Simulation summary

At the r2SCAN meta-GGA level, copper indium oxide (CuInO2) in P4mm, no. 99 shows a density of states within about 0.2 eV of the Fermi level of 0.324 states/eV per atom.
According to DFT (PBEsol), MnFeCo3Ni3 in R-3m, no. 166 (under biaxial strain of +1.5% in the (0001) plane, other dimensions fixed) has a density of states within about 0.2 eV of the Fermi level of 1.182 states/eV per atom, a spin polarisation near the Fermi level of -19.38 %, a largest spin moment on one atom of 2.761 μB and a mean in-plane stress, positive in tension of 7.119 GPa.
At the DFT (PBEsol) level, Sr2NbTiO6 in P4/mmm (at 4 GPa) shows a lattice constant a of 3.936 Å, a lattice constant c of 7.860 Å, a density of 5.617 g/cm³, a mean distance to the nearest neighbour of 2.109 Å, a shortest distance from Ti to its first shell of neighbours of 1.950 Å and a longest distance from Ti to its first shell of neighbours of 1.968 Å.
At the HSE06 hybrid DFT level, CsTlClBr in P4mm, no. 99 shows a calculated band gap of 3.66 eV.
In the lab, unstrained SiC (3C, F-43m) shows a smallest direct gap of 6.0 eV (298 K). According to PBE+D3, 4H-SiC in P63mc (+3% biaxial strain in the (0001) plane) has a calculated smallest direct gap of 3.244 eV.
As measured, unstrained AgCl (Fm-3m) has a smallest direct gap of 5.15 eV. According to B3LYP, rock-salt AgCl in Fm-3m (+0.8% biaxial strain in the (111) plane) has a calculated smallest direct gap of 4.889 eV.
According to DFT-LDA, ordered In0.2Ga0.4Al0.4P in Imm2, no. 44 ((010) in-plane biaxial strain of -1.2%) has a calculated smallest direct gap of 1.210 eV.
According to r2SCAN meta-GGA, AlBN2 in Pmm2 has a calculated smallest direct gap of 2.959 eV.